First-principles data

r2SCAN run on NiS₄TiV (Cm) finished: elastic shear modulus = 54.4 GPa, modulus of elasticity = 133 GPa, Poisson coefficient = 0.23, theoretical density = 4.15 g/cc, B = 81.4 GPa, Ranganathan–Ostoja-Starzewski anisotropy index = 0.26
r2SCAN run on Cu₅Ir (C2/m) finished: elastic shear modulus = 61.2 GPa, modulus of elasticity = 166 GPa, Poisson coefficient = 0.35, theoretical density = 11.7 g/cc, B = 188 GPa, Ranganathan–Ostoja-Starzewski anisotropy index = 2.2
r2SCAN+U run on FO₇W₃ (Cmmm) finished: elastic shear modulus = 131 GPa, modulus of elasticity = 337 GPa, Poisson coefficient = 0.29, theoretical density = 8.79 g/cc, B = 262 GPa, Ranganathan–Ostoja-Starzewski anisotropy index = 2.4
r2SCAN run on Sc3IrCu2 (P-3m1) finished: elastic shear modulus = 47.8 GPa, modulus of elasticity = 127 GPa, Poisson coefficient = 0.32, theoretical density = 7.48 g/cc, B = 119 GPa, Ranganathan–Ostoja-Starzewski anisotropy index = 0.23
r2SCAN run on Hf₃Ni₂Ru (P4/mmm) finished: elastic shear modulus = 59.2 GPa, modulus of elasticity = 160 GPa, Poisson coefficient = 0.35, theoretical density = 12.9 g/cc, B = 175 GPa, Ranganathan–Ostoja-Starzewski anisotropy index = 0.31
r2SCAN run on Ag₂CuPd₆ (C2/m) finished: elastic shear modulus = 48.2 GPa, modulus of elasticity = 131 GPa, Poisson coefficient = 0.36, theoretical density = 11.2 g/cc, B = 159 GPa, Ranganathan–Ostoja-Starzewski anisotropy index = 1.5
r2SCAN run on AlGa₂LaPd₄ (R3̄m) finished: elastic shear modulus = 38.8 GPa, modulus of elasticity = 104 GPa, Poisson coefficient = 0.35, theoretical density = 8.59 g/cc, B = 112 GPa, Ranganathan–Ostoja-Starzewski anisotropy index = 0.18
r2SCAN run on Mg12PdIn3 (P4/mmm) finished: elastic shear modulus = 21.9 GPa, modulus of elasticity = 57.0 GPa, Poisson coefficient = 0.30, theoretical density = 3.64 g/cc, B = 48.5 GPa, Ranganathan–Ostoja-Starzewski anisotropy index = 1.0
r2SCAN run on Rh₃Si₇Y (R3̄c) finished: elastic shear modulus = 110 GPa, modulus of elasticity = 271 GPa, Poisson coefficient = 0.23, theoretical density = 5.97 g/cc, B = 167 GPa, Ranganathan–Ostoja-Starzewski anisotropy index = 0.02
r2SCAN+U run on CrO₆WY (Pna2₁) finished: elastic shear modulus = 99.3 GPa, modulus of elasticity = 252 GPa, Poisson coefficient = 0.27, theoretical density = 6.78 g/cc, B = 180 GPa, Ranganathan–Ostoja-Starzewski anisotropy index = 0.32
r2SCAN+rVV10 run on C₆H₆ClO₂PSn (P1̄) finished: elastic shear modulus = 6.8 GPa, modulus of elasticity = 17.6 GPa, Poisson coefficient = 0.31, theoretical density = 2.39 g/cc, B = 13.8 GPa, Ranganathan–Ostoja-Starzewski anisotropy index = 3.5
r2SCAN run on Al₂Hf₂Ni₃Pd (P3m1) finished: elastic shear modulus = 67.2 GPa, modulus of elasticity = 178 GPa, Poisson coefficient = 0.32, theoretical density = 9.67 g/cc, B = 167 GPa, Ranganathan–Ostoja-Starzewski anisotropy index = 0.07
r2SCAN+U run on Ba₃Nb₂O₉V (P3̄m1) finished: elastic shear modulus = 95.7 GPa, modulus of elasticity = 236 GPa, Poisson coefficient = 0.23, theoretical density = 6.42 g/cc, B = 146 GPa, Ranganathan–Ostoja-Starzewski anisotropy index = 0.00
r2SCAN run on AlLaMgPt (C2/m) finished: elastic shear modulus = 29.5 GPa, modulus of elasticity = 77.4 GPa, Poisson coefficient = 0.31, theoretical density = 7.15 g/cc, B = 66.3 GPa, Ranganathan–Ostoja-Starzewski anisotropy index = 1.2
r2SCAN run on Al₃Ge₂Sr₃Zn (P6̄2m) finished: elastic shear modulus = 30.6 GPa, modulus of elasticity = 76.6 GPa, Poisson coefficient = 0.25, theoretical density = 4.32 g/cc, B = 51.0 GPa, Ranganathan–Ostoja-Starzewski anisotropy index = 1.0
r2SCAN run on Sc5Ni4In (P4/mmm) finished: elastic shear modulus = 46.5 GPa, modulus of elasticity = 121 GPa, Poisson coefficient = 0.30, theoretical density = 5.63 g/cc, B = 102 GPa, Ranganathan–Ostoja-Starzewski anisotropy index = 0.06
r2SCAN run on BaHf₄N₆ (Cmcm) finished: elastic shear modulus = 110 GPa, modulus of elasticity = 278 GPa, Poisson coefficient = 0.26, theoretical density = 10.4 g/cc, B = 192 GPa, Ranganathan–Ostoja-Starzewski anisotropy index = 0.27
r2SCAN+rVV10 run on C₈H₁₂Cl₂CuN₆ (P2₁/c) finished: elastic shear modulus = 7.4 GPa, modulus of elasticity = 19.3 GPa, Poisson coefficient = 0.30, theoretical density = 1.77 g/cc, B = 13.6 GPa, Ranganathan–Ostoja-Starzewski anisotropy index = 1.8
r2SCAN run on CuHf₄Ru₃ (Pmmm) finished: elastic shear modulus = 75.2 GPa, modulus of elasticity = 199 GPa, Poisson coefficient = 0.32, theoretical density = 13.3 g/cc, B = 188 GPa, Ranganathan–Ostoja-Starzewski anisotropy index = 0.49
r2SCAN run on K2MnCr2S6 (C2/m) finished: elastic shear modulus = 29.1 GPa, modulus of elasticity = 72.9 GPa, Poisson coefficient = 0.25, theoretical density = 3.01 g/cc, B = 47.6 GPa, Ranganathan–Ostoja-Starzewski anisotropy index = 1.2
r2SCAN+rVV10 run on BrNPa (R3̄m) finished: elastic shear modulus = 25.8 GPa, modulus of elasticity = 65.9 GPa, Poisson coefficient = 0.28, theoretical density = 8.21 g/cc, B = 38.3 GPa, Ranganathan–Ostoja-Starzewski anisotropy index = 4.6
r2SCAN run on Pd₅Sr₂Zn₅ (Pmmm) finished: elastic shear modulus = 38.4 GPa, modulus of elasticity = 101 GPa, Poisson coefficient = 0.32, theoretical density = 7.83 g/cc, B = 91.3 GPa, Ranganathan–Ostoja-Starzewski anisotropy index = 0.13
r2SCAN run on TaCu5Zn4 (P4/mmm) finished: elastic shear modulus = 50.2 GPa, modulus of elasticity = 135 GPa, Poisson coefficient = 0.35, theoretical density = 9.78 g/cc, B = 146 GPa, Ranganathan–Ostoja-Starzewski anisotropy index = 4.5
r2SCAN run on Ca2TiO4 (Fddd) finished: elastic shear modulus = 39.1 GPa, modulus of elasticity = 103 GPa, Poisson coefficient = 0.32, theoretical density = 3.18 g/cc, B = 94.7 GPa, Ranganathan–Ostoja-Starzewski anisotropy index = 2.0
r2SCAN run on InTi4S8 (F-43m) finished: elastic shear modulus = 32.2 GPa, modulus of elasticity = 83.1 GPa, Poisson coefficient = 0.29, theoretical density = 3.54 g/cc, B = 66.2 GPa, Ranganathan–Ostoja-Starzewski anisotropy index = 0.38
r2SCAN run on IrPdY₂ (Fm3̄m) finished: elastic shear modulus = 41.2 GPa, modulus of elasticity = 111 GPa, Poisson coefficient = 0.34, theoretical density = 9.63 g/cc, B = 118 GPa, Ranganathan–Ostoja-Starzewski anisotropy index = 0.00
r2SCAN+rVV10 run on 1T-tin(IV) selenide (P3̄m1) finished: elastic shear modulus = 20.0 GPa, modulus of elasticity = 50.0 GPa, Poisson coefficient = 0.25, theoretical density = 5.82 g/cc, B = 25.3 GPa, Ranganathan–Ostoja-Starzewski anisotropy index = 3.8 [lab value: density 6.01 g/cm³ (trigonal)]
r2SCAN+U run on Co3(BO3)2 (Pnnm) finished: elastic shear modulus = 63.6 GPa, modulus of elasticity = 168 GPa, Poisson coefficient = 0.32, theoretical density = 4.66 g/cc, B = 152 GPa, Ranganathan–Ostoja-Starzewski anisotropy index = 0.37
r2SCAN run on B₂GaMg₂Ru₅ (Pmc2₁) finished: elastic shear modulus = 82.8 GPa, modulus of elasticity = 218 GPa, Poisson coefficient = 0.32, theoretical density = 8.37 g/cc, B = 198 GPa, Ranganathan–Ostoja-Starzewski anisotropy index = 0.30
r2SCAN+rVV10 run on Sr4LaTe5 (I4/mmm) finished: elastic shear modulus = 24.7 GPa, modulus of elasticity = 61.7 GPa, Poisson coefficient = 0.25, theoretical density = 5.19 g/cc, B = 41.0 GPa, Ranganathan–Ostoja-Starzewski anisotropy index = 1.5
r2SCAN run on BiInO₆W (P3̄1c) finished: elastic shear modulus = 58.6 GPa, modulus of elasticity = 154 GPa, Poisson coefficient = 0.31, theoretical density = 8.16 g/cc, B = 128 GPa, Ranganathan–Ostoja-Starzewski anisotropy index = 0.68
r2SCAN run on Al₃CuHfIr₂Zr₂ (Amm2) finished: elastic shear modulus = 75.5 GPa, modulus of elasticity = 196 GPa, Poisson coefficient = 0.30, theoretical density = 9.69 g/cc, B = 164 GPa, Ranganathan–Ostoja-Starzewski anisotropy index = 1.2